First-principles data

Task: estimate the PBEsol on rescaled r²SCAN geometries result for an excess chlorine atom in a-Ta50C25N25 (in one cell, at the highest saddle of the easiest endless path, with nearby atoms Ta 2.34, Ta 2.35, Ta 2.35, N 2.57, Ta 2.57 Å away, without zero-point energy) (remark: not checked against measurements; the glass itself settled at a site, which makes this unsure; a most stable site has a host atom moved to another place, and a lower one may have been missed; for H in metallic glasses such barriers are mostly above the measured ones; a learned potential made the glass).
Answer: diffusion barrier 3.59 eV